## orthorhombic YPd$_7$Zn$_5$ (space group Imm2, No. 44)
r²SCAN results
plasma frequency ω$_p$: 4.02 eV
root-mean-square Fermi velocity: 5.57 ×10⁵ m/s
ρ$_{0λ}$ product: 18.5 ×10⁻¹⁶ Ω m²
ħω_p,min: 3.92 eV
maximum plasma energy ħω_p: 4.15 eV
ρλ product along the best axis: 17.7 ×10⁻¹⁶ Ω m²

## SrPd2In4 (space group Pnma)
r²SCAN results
plasma frequency ω$_p$: 4.21 eV
root-mean-square Fermi velocity: 6.18 ×10⁵ m/s
ρ$_{0λ}$ product: 18.2 ×10⁻¹⁶ Ω m²
ħω_p,min: 2.84 eV
maximum plasma energy ħω_p: 5.64 eV
ρλ product along the best axis: 10.8 ×10⁻¹⁶ Ω m²

## LaIr4B4 (space group P42/n)
r²SCAN results
plasma frequency ω$_p$: 2.41 eV
root-mean-square Fermi velocity: 3.36 ×10⁵ m/s
ρ$_{0λ}$ product: 30.6 ×10⁻¹⁶ Ω m²
ħω_p,min: 1.63 eV
maximum plasma energy ħω_p: 3.49 eV
ρλ product along the best axis: 16.3 ×10⁻¹⁶ Ω m²

## rhombohedral VMn$_5$Si$_2$ (space group R$\bar{3}$m, No. 166)
r²SCAN results
plasma frequency ω$_p$: 2.44 eV
root-mean-square Fermi velocity: 2.42 ×10⁵ m/s
ρ$_{0λ}$ product: 21.2 ×10⁻¹⁶ Ω m²
ħω_p,min: 2.27 eV
maximum plasma energy ħω_p: 2.52 eV
ρλ product along the best axis: 19.4 ×10⁻¹⁶ Ω m²

## monoclinic Pd$_8$Al$_2$S (space group C2/m, No. 12)
r²SCAN results
plasma frequency ω$_p$: 3.53 eV
root-mean-square Fermi velocity: 4.35 ×10⁵ m/s
ρ$_{0λ}$ product: 18.7 ×10⁻¹⁶ Ω m²
ħω_p,min: 2.68 eV
maximum plasma energy ħω_p: 4.50 eV
ρλ product along the best axis: 12.5 ×10⁻¹⁶ Ω m²

## Sm2Cr2Fe15 (space group R-3m)
r²SCAN results
plasma frequency ω$_p$: 2.61 eV
root-mean-square Fermi velocity: 2.42 ×10⁵ m/s
ρ$_{0λ}$ product: 20.7 ×10⁻¹⁶ Ω m²
ħω_p,min: 2.38 eV
maximum plasma energy ħω_p: 3.02 eV
ρλ product along the best axis: 15.7 ×10⁻¹⁶ Ω m²

## orthorhombic CeIn$_2$ (space group Imma, No. 74)
r²SCAN results
plasma frequency ω$_p$: 2.65 eV
root-mean-square Fermi velocity: 4.10 ×10⁵ m/s
ρ$_{0λ}$ product: 30.4 ×10⁻¹⁶ Ω m²
ħω_p,min: 2.49 eV
maximum plasma energy ħω_p: 2.94 eV
ρλ product along the best axis: 28.9 ×10⁻¹⁶ Ω m²

## orthorhombic VNiAs (space group Pnma, No. 62)
r²SCAN results
plasma frequency ω$_p$: 0.89 eV
root-mean-square Fermi velocity: 0.96 ×10⁵ m/s
ρ$_{0λ}$ product: 68.1 ×10⁻¹⁶ Ω m²
ħω_p,min: 0.56 eV
maximum plasma energy ħω_p: 1.11 eV
ρλ product along the best axis: 45.7 ×10⁻¹⁶ Ω m²

## LaAu3Si (space group I4mm)
r²SCAN results
plasma frequency ω$_p$: 4.89 eV
root-mean-square Fermi velocity: 6.22 ×10⁵ m/s
ρ$_{0λ}$ product: 13.7 ×10⁻¹⁶ Ω m²
ħω_p,min: 4.81 eV
maximum plasma energy ħω_p: 5.03 eV
ρλ product along the best axis: 13.3 ×10⁻¹⁶ Ω m²

## Nb12Zn3Al (space group Pmmm)
r²SCAN results
plasma frequency ω$_p$: 3.71 eV
root-mean-square Fermi velocity: 3.15 ×10⁵ m/s
ρ$_{0λ}$ product: 12.3 ×10⁻¹⁶ Ω m²
ħω_p,min: 3.56 eV
maximum plasma energy ħω_p: 3.82 eV
ρλ product along the best axis: 11.6 ×10⁻¹⁶ Ω m²

## TiMo6 (space group R-3m)
r²SCAN results
plasma frequency ω$_p$: 6.03 eV
root-mean-square Fermi velocity: 6.85 ×10⁵ m/s
ρ$_{0λ}$ product: 9.85 ×10⁻¹⁶ Ω m²
ħω_p,min: 5.49 eV
maximum plasma energy ħω_p: 6.28 eV
ρλ product along the best axis: 9.47 ×10⁻¹⁶ Ω m²

## CaGaAs (space group Cmcm)
r²SCAN results
plasma frequency ω$_p$: 1.14 eV
root-mean-square Fermi velocity: 5.39 ×10⁵ m/s
ρ$_{0λ}$ product: 212 ×10⁻¹⁶ Ω m²
ħω_p,min: 0.75 eV
maximum plasma energy ħω_p: 1.64 eV
ρλ product along the best axis: 111 ×10⁻¹⁶ Ω m²

## hexagonal Mo$_2$Rh$_3$Pt$_3$ (space group P$\bar{6}$m2, No. 187)
r²SCAN results
plasma frequency ω$_p$: 3.56 eV
root-mean-square Fermi velocity: 2.39 ×10⁵ m/s
ρ$_{0λ}$ product: 11.2 ×10⁻¹⁶ Ω m²
ħω_p,min: 3.24 eV
maximum plasma energy ħω_p: 3.71 eV
ρλ product along the best axis: 11.0 ×10⁻¹⁶ Ω m²

## trigonal BaLaAu$_2$Sn$_2$ (space group P$\bar{3}$m1, No. 164)
r²SCAN results
plasma frequency ω$_p$: 2.55 eV
root-mean-square Fermi velocity: 4.16 ×10⁵ m/s
ρ$_{0λ}$ product: 35.5 ×10⁻¹⁶ Ω m²
ħω_p,min: 2.15 eV
maximum plasma energy ħω_p: 2.72 eV
ρλ product along the best axis: 33.0 ×10⁻¹⁶ Ω m²

## monoclinic Pt$_2$Cu$_3$Ga (space group C2/c, No. 15)
r²SCAN results
plasma frequency ω$_p$: 5.68 eV
root-mean-square Fermi velocity: 7.94 ×10⁵ m/s
ρ$_{0λ}$ product: 12.5 ×10⁻¹⁶ Ω m²
ħω_p,min: 4.68 eV
maximum plasma energy ħω_p: 6.13 eV
ρλ product along the best axis: 10.8 ×10⁻¹⁶ Ω m²

## BaZn4Ga2 (space group Cmmm)
r²SCAN results
plasma frequency ω$_p$: 5.68 eV
root-mean-square Fermi velocity: 8.89 ×10⁵ m/s
ρ$_{0λ}$ product: 14.1 ×10⁻¹⁶ Ω m²
ħω_p,min: 5.07 eV
maximum plasma energy ħω_p: 5.97 eV
ρλ product along the best axis: 12.9 ×10⁻¹⁶ Ω m²

## orthorhombic Y$_2$RhPtGa$_4$ (space group Amm2, No. 38)
r²SCAN results
plasma frequency ω$_p$: 4.40 eV
root-mean-square Fermi velocity: 5.22 ×10⁵ m/s
ρ$_{0λ}$ product: 14.3 ×10⁻¹⁶ Ω m²
ħω_p,min: 3.66 eV
maximum plasma energy ħω_p: 5.11 eV
ρλ product along the best axis: 10.7 ×10⁻¹⁶ Ω m²

## monoclinic Fe$_2$CoAl$_8$ (space group C2/m, No. 12)
r²SCAN results
plasma frequency ω$_p$: 2.31 eV
root-mean-square Fermi velocity: 2.99 ×10⁵ m/s
ρ$_{0λ}$ product: 31.2 ×10⁻¹⁶ Ω m²
ħω_p,min: 1.57 eV
maximum plasma energy ħω_p: 2.92 eV
ρλ product along the best axis: 21.6 ×10⁻¹⁶ Ω m²

## hexagonal TiIrSi (space group P$\bar{6}$2m, No. 189)
r²SCAN results
plasma frequency ω$_p$: 2.34 eV
root-mean-square Fermi velocity: 2.17 ×10⁵ m/s
ρ$_{0λ}$ product: 21.3 ×10⁻¹⁶ Ω m²
ħω_p,min: 1.93 eV
maximum plasma energy ħω_p: 2.99 eV
ρλ product along the best axis: 14.1 ×10⁻¹⁶ Ω m²

## tetragonal ScPd$_6$Tl (space group P4/mmm, No. 123)
r²SCAN results
plasma frequency ω$_p$: 3.82 eV
root-mean-square Fermi velocity: 3.99 ×10⁵ m/s
ρ$_{0λ}$ product: 16.6 ×10⁻¹⁶ Ω m²
ħω_p,min: 3.75 eV
maximum plasma energy ħω_p: 3.95 eV
ρλ product along the best axis: 15.8 ×10⁻¹⁶ Ω m²

## Ca4Ag2Au (space group R-3m)
r²SCAN results
plasma frequency ω$_p$: 3.55 eV
root-mean-square Fermi velocity: 3.67 ×10⁵ m/s
ρ$_{0λ}$ product: 18.7 ×10⁻¹⁶ Ω m²
ħω_p,min: 3.39 eV
maximum plasma energy ħω_p: 3.63 eV
ρλ product along the best axis: 17.8 ×10⁻¹⁶ Ω m²

## orthorhombic OsB$_2$
r²SCAN results
plasma frequency ω$_p$: 4.62 eV
root-mean-square Fermi velocity: 6.37 ×10⁵ m/s
ρ$_{0λ}$ product: 15.5 ×10⁻¹⁶ Ω m²
ħω_p,min: 4.28 eV
maximum plasma energy ħω_p: 5.05 eV
ρλ product along the best axis: 12.7 ×10⁻¹⁶ Ω m²

## cubic Sr$_2$MnAlO$_6$ (space group Fm$\bar{3}$m, No. 225)
r2SCAN+U results
plasma frequency ω$_p$: 2.38 eV
root-mean-square Fermi velocity: 3.27 ×10⁵ m/s
ρ$_{0λ}$ product: 29.1 ×10⁻¹⁶ Ω m²
spin polarization of the current: -100 %

## monoclinic CsCa(CO$_3$)$_2$ (space group C2/c, No. 15)
r²SCAN results
plasma frequency ω$_p$: 0.50 eV
root-mean-square Fermi velocity: 0.54 ×10⁵ m/s
ρ$_{0λ}$ product: 112 ×10⁻¹⁶ Ω m²
ħω_p,min: 0.33 eV
maximum plasma energy ħω_p: 0.58 eV
ρλ product along the best axis: 83.9 ×10⁻¹⁶ Ω m²